Calculated properties

Within r²SCAN, NaLi3Pa2S6 [C2/m, no. 12] is found to have an energy above hull of 45 meV/atom.
Within r²SCAN, In2Ga5 [C2/m] is found to have an energy above hull of 51 meV/atom.
Within r²SCAN, neodymium iridate pyrochlore (Nd2Ir2O7) is found to have an energy above hull of 0.0 meV/atom, a states at Fermi level of 0.20 per eV per atom, an unenhanced Sommerfeld coefficient of 5.2 mJ/(mol K²), a net moment without 4f moments of 0.00 μB per formula unit and a formation energy with spin-orbit coupling of -2.208 eV/atom.
Within r²SCAN, CsCl-type SmCd [Pm-3m, no. 221] is found to have an energy above hull of 0.0 meV/atom.
MgIn5 [C2/m, no. 12] was studied in r²SCAN, where its energy above hull equals 29 meV/atom.
Within r²SCAN, VRh4Al5 [P4/mmm, no. 123] is found to have an energy above hull of 31 meV/atom.
Within r²SCAN, TiNb5Mn6 [Immm, no. 71] is found to have an energy above hull of 45 meV/atom.
Sr3LaZnRuO8 [Amm2, no. 38] was studied in r²SCAN, where its energy above hull equals 5 meV/atom.
Within r²SCAN, Na6OsO6(O2) [P-1] is found to have an energy above hull of 12 meV/atom, a cohesive energy of 3.94 eV/atom, a density of 4.10 g/cm³ and a formation energy with spin-orbit coupling of -1.455 eV/atom.
Within r2SCAN+rVV10, Ba3Sr2As3 [P63/mcm] is found to have an energy above hull of 17 meV/atom and a cohesive energy of 3.74 eV/atom.
Nb3VMn4 [P4/mmm, no. 123] was studied in r²SCAN, where its energy above hull equals 76 meV/atom.
AgNiF5 [C2/c, no. 15] was studied in r2SCAN+U, where its energy above hull equals 19 meV/atom.
Sc2Mg2C [R-3m, no. 166] was studied in r²SCAN, where its energy above hull equals 2 meV/atom, its cohesive energy equals 4.18 eV/atom, its states at Fermi level equals 0.35 per eV per atom and its unenhanced Sommerfeld coefficient equals 4.15 mJ/(mol K²).
Within r2SCAN+rVV10, C14H16CoO9 [P-1, no. 2] is found to have an energy above hull of 166 meV/atom, a cohesive energy of 4.93 eV/atom and a density of 1.89 g/cm³.
Within r²SCAN, Ho3Pt [Pnma, no. 62] is found to have an energy above hull of 3 meV/atom.
Within r²SCAN, ZnIn3 [Pnma] is found to have an energy above hull of 55 meV/atom.
Cs6AlS4 [P6_3mc, no. 186] was studied in r2SCAN+rVV10, where its energy above hull equals 2 meV/atom, its cohesive energy equals 3.23 eV/atom and its density equals 3.89 g/cm³.
Ca3Ge2 [P4/mbm, no. 127] was studied in r²SCAN, where its energy above hull equals 78 meV/atom, its cohesive energy equals 3.46 eV/atom, its states at Fermi level equals 0.40 per eV per atom, its unenhanced Sommerfeld coefficient equals 4.75 mJ/(mol K²) and its density equals 3.29 g/cm³.
La3Pt3Bi4 [I-43d, no. 220] was studied in r2SCAN+rVV10, where its energy above hull equals 9 meV/atom.
MoCr3Rh4 [I4/mmm, no. 139] was studied in r²SCAN, where its energy above hull equals 40 meV/atom.
Ba5Ga2N4 [Cmce, no. 64] was studied in r2SCAN+rVV10, where its energy above hull equals 73 meV/atom, its cohesive energy equals 3.96 eV/atom, its states at Fermi level equals 0.10 per eV per atom, its unenhanced Sommerfeld coefficient equals 2.5 mJ/(mol K²) and its density equals 5.39 g/cm³.
Within r²SCAN, Ca6Ge2N [P2_1/c, no. 14] is found to have an energy above hull of 0.0 meV/atom, a cohesive energy of 3.57 eV/atom and a density of 2.83 g/cm³.
Within r²SCAN, Cr2Rh3Cu [P4/mmm, no. 123] is found to have an energy above hull of 40 meV/atom.
Within r²SCAN, V2AlN [P63/mmc] is found to have an energy above hull of 40 meV/atom.